Computed values

Crystal; Space group; Method; Lowest Γ-point phonon frequency excluding acoustic modes (imaginary reported as negative) [1/cm]
YIn4N5; R-3m; PET-MAD-S 1.6 (machine-learned potential); 73.92